DFT results

tetragonal TaNb2Mo3 (P4/mmm, #123) by DFT-LDA (remark: doubtful: it includes the strain energy of another functional's geometry) → E_form -0.14 eV atom⁻¹
HfZrTi2N4 (P4mm) by DFT-LDA → density of electronic states g(E) within roughly 0.2 eV on either side of the Fermi level 0.399 states/eV per atom